MoRuAl (space group I4mm), (110) surface, 6.2 Å film
functional: r²SCAN
E_surf: 2.56 J/m2